DFT results

Compound, Space group, System, Method, Remark, Result
perovskite CaTiO3 with 1 Ca replaced by Na and 1 O by F in a supercell of 8 formula units, -, "lowest arrangement found, stress-free, space group Pm, pseudocubic axes a ≤ b ≤ c", PBEsol on r2SCAN+rVV10 geometries, this method missed its lab check, ε∞ along a 6.08; bb component of the electronic dielectric tensor 5.81; optical-frequency dielectric constant for E ∥ c 5.98
HfZrO4, P-1, "O-site Se (Se(O)), an ordered alloy, on the 2i site with 1 Hf + 2 Zr + 1 O neighbours at a mean 2.20 Å, in the growth that favours it most, with chemical potentials relative to the elements of -0.21 eV for Se and -3.46 eV for O", r2SCAN with HSE06 band edges, not checked against measurements, formation energy at the VBM for charge state +3 -2.48 eV; formation energy at the VBM for charge state +2 -1.18 eV; formation energy at the VBM for charge state +1 1.28 eV; formation energy at the VBM for charge state 0 3.27 eV; formation energy with the Fermi level at midgap 3.27 eV
4H-SiC, P63mc, "Mn on C's site, 4H polytype, quasi-cubic (k) C site, charge +1, 2 unpaired electrons, Mn relaxed off the site, like an interstitial beside a vacancy, no free-carrier scattering, 1e20 defects/cm³, averaged over directions", r2SCAN + T-matrix and Boltzmann transport, this method missed its lab check on dopants that give free carriers; the defect's scattering is probably a little low; leaves out scattering by the defect's spin or reorientation, lattice thermal conductivity at room temperature with defect scattering from force-constant changes only 209 W m⁻¹ K⁻¹
interstitial O near the SiO2 interfaces with the +c and −c polar faces of 4H-SiC (interface model 3), -, "0.3 Å into the 4H-SiC from interface 1, the Si face, (0001), of 4H-SiC against SiO2, bonded to 2 Si at charge 0, bonded to 2 Si at charge -2", DFT-r2SCAN, one site in one model; a metastable level in HSE06; its depth differs with its charge; the same calculation in HSE06 missed its lab check, -1/-2 CTL referenced to the 4H-SiC VBM 0.81 eV
"Mo(110)/bcc-Ta(110) (coincidence interface, interfacial solute: Au)", -, "substituting on the most open Mo site, one solute atom per 0.63 nm², matched at 9:8 surface cells, rotated by 19.5°, Ta strained by 1.1% and 1.1%", DFT-r2SCAN, "not checked against measurements; an idealized interface, with no sites tried inside the Ta; an atom of the conductor has entered the other material", "ΔE_seg (bulk Mo substitutional reference, negative = exothermic segregation) -1.01 eV"
F on O's site in amorphous InGaZnO4 of low density (4.75 g/cm³), -, "at an O site originally bonded to Ga at 1.88 Å, Zn at 2.01 Å, In at 2.26 Å, In at 2.45 Å, Fermi level at the conduction band minimum, against ½F2 and ½O2", HSE06 (relaxed in HSE06), a learned potential made the glass; not checked against measurements; one site in one model; includes a lasting rearrangement of the glass, ΔEf (charge +1) -0.90 eV
HfH(cyclo[CCHCHCHCH])Cp adsorbed on Hf/N-terminated HfN(100), -, -, rev-vdW-DF2, -, d_Hf–H of the adsorbed species 1.94 Å
a-In-Zn-O (cation ratio In:Zn = 5:1), -, "In atom (with a share of the trapped electrons; neighbours O at 2.16, 2.26, 2.26 and 2.37 Å; H at 2.21 Å; nearest metal In at 2.77 Å; 1.86 Å from the defect) at an O vacancy holding one H (charge -1; as H on metal; the missing O was bonded to 4 In; nearest metals In at 1.9 Å, In at 2.0 Å, In at 2.3 Å, In at 2.9 Å and Zn at 3.7 Å)", DFT-r2SCAN, "not checked against measurements; a learned potential made the glass; it may ionize in a larger cell; metals trap two of the electrons, and in HSE06 such forms are almost never as stable as charge +1; without the cell's charged background, about 0.2 eV higher per unit of positive charge; with the core hole its sign may differ", "initial-state In 1s binding energy relative to the average for indium in the defect-free film 0.53 eV; In 1s binding energy shift in the initial-state approximation, relative to the same atom without the defect 0.17 eV"
an In vacancy near the interface of pseudomorphic In0.5Ga0.5As on InP(001), -, "8.1 Å into the In0.5Ga0.5As from interface 1, at a site bonded to 4 As", DFT-HSE06, one site in one model; one charge is only metastable; the defect moves or rebonds away from this site; not converged with the cell's size; this method missed its lab check, thermodynamic charge transition level ε(+2/+1) referenced to the In0.5Ga0.5As valence band maximum -0.20 eV; conduction band minimum of In0.5Ga0.5As minus the (+2/+1) charge transition level 0.71 eV; thermodynamic charge transition level ε(+2/+1) referenced to the InP valence band maximum 0.27 eV; conduction band minimum of InP minus the (+2/+1) charge transition level 1.05 eV; thermodynamic charge transition level ε(+1/0) referenced to the In0.5Ga0.5As valence band maximum 0.79 eV; conduction band minimum of In0.5Ga0.5As minus the (+1/0) charge transition level -0.27 eV
clean (0001) surface of β-Si3N4, -, "F atom (in C2F3; bonded to C; F-C 1.31 Å) of reacted hexafluorobutadiene (split into C2F3 (on N and Si), C2F2 (on N and Si) and F (on Si)), coverage 0.67 per nm²", HSE06 ΔSCF on r2SCAN+rVV10 geometries, "its lab check passed, but had no case like this; the surface is metastable, as it has a lower form; other products may be lower; less sure, as electrons probably drifted into a level that the hole pulls down", "EB(F 1s) (adsorbate-free surface E_vac = 0, calibrated to one experimental line) 693.80 eV"
h-BN, P6_3/mmc, "N-site C (C(N)), at the measured lattice, charge +1", DFT-r2SCAN, "such values missed their lab check, which had only other elements", "initial-state EB(defective) − EB(pristine) for B 1s, averaged over 3 atoms 1.5 Å from the defect center 0.24 eV; initial-state EB(defective) − EB(pristine) for B 1s, averaged over 3 atoms 2.9 Å from the defect center 0.94 eV; initial-state EB(defective) − EB(pristine) for B 1s, averaged over 2 atoms 3.3 Å from the defect center 0.65 eV"
Sn-O bond breaking by H3PO4(aq) in SnO modeled as a Sn(OH)-OSnOH cluster, -, "3 further explicit waters, etchant at 1 mol/L, a path on which the metal first binds the new group", ωB97M-V/C-PCM//B3LYP-D4, "this method missed its lab check; no saddle was found, so a constrained structure stands in for it; includes the metal's uptake of water; the metal may hold too few waters; forms with a further bridge, which can be much lower, were left out", ΔG‡(TS2) with respect to the separated reactants for Sn–O bond scission at 25 °C -93.1 kJ/mol